At the SevenNet-l3i5 (machine-learned potential) level, GaY3O6 (Cmc21) (at 8 GPa) (remark: without LO-TO splitting) shows a highest zone-center phonon frequency of 662 cm-1.

According to GGA-PBEsol, Hg4S3Se (I4/mmm) (on the lattice of Cd4S3Se) (remark: without LO-TO splitting) has a highest zone-center phonon frequency of 251 cm-1.

According to GGA-PBEsol, GaAu2BaGe (I-4m2) (-2.25% biaxial strain in the (110) plane) (remark: without LO-TO splitting) has a highest zone-center phonon frequency of 180 cm-1.

According to r²SCAN, SnIrTe4 (C2/m) (+1.5% uniaxial strain along [001]) (remark: without LO-TO splitting) has a highest zone-center phonon frequency of 165 cm-1.

At the EAM (force field) level, AgPt8 (I4/mmm) (remark: without LO-TO splitting) shows a highest zone-center phonon frequency of 176 cm-1.

According to PET-OMat-S (machine-learned potential), WVNb2 (Fm-3m) (remark: without LO-TO splitting) has a highest zone-center phonon frequency of 238 cm-1.

At the r²SCAN level, AlZnBO4 (I-4) (+0.8% biaxial strain in the (001) plane) (remark: without LO-TO splitting) shows a highest zone-center phonon frequency of 933 cm-1.

According to EAM (force field), AgTi (Pmma) (remark: without LO-TO splitting) has a highest zone-center phonon frequency of 244 cm-1.

At the r²SCAN level, Ba2SSe (P4/mmm) (on the lattice of Sr2SSe) (remark: without LO-TO splitting) shows a highest zone-center phonon frequency of 203 cm-1.

According to PET-OMat-S (machine-learned potential), Na2Se (Fdd2) (remark: without LO-TO splitting) has a highest zone-center phonon frequency of 209 cm-1.

At the PBE0-1/3 level, ZrNiF6 (Fm-3m) (+1.5% biaxial strain in the (001) plane) (remark: without LO-TO splitting) shows a highest zone-center phonon frequency of 658 cm-1.

According to GGA-PBEsol, TaNa2RbSe4 (I-42m) (remark: without LO-TO splitting) has a highest zone-center phonon frequency of 271 cm-1.